{"compound": "CoPdNi", "space_group": "P3m1", "method": "EAM (force field)", "elastic stiffness coefficient c44 [GPa]": 49.05, "highest Γ-point phonon frequency of the simulation cell [cm-1]": 263.0}
{"compound": "ordered Hf0.5Ti0.5C", "space_group": "P-6m2", "method": "MACE-MPA-0 (machine-learned potential)", "remark": "doubtful: it relaxed to a cell whose proportions differ from the given one's by over 8%", "elastic stiffness coefficient c44 [GPa]": 120.5, "highest Γ-point phonon frequency of the simulation cell [cm-1]": 594.4, "polycrystalline Poisson's ratio ν (Hill average)": 0.254, "polycrystalline longitudinal sound velocity [km s⁻¹]": 6.741, "aggregate shear-wave velocity VS [km s⁻¹]": 3.871, "Debye temperature ΘD from the average sound velocity [K]": 567.0}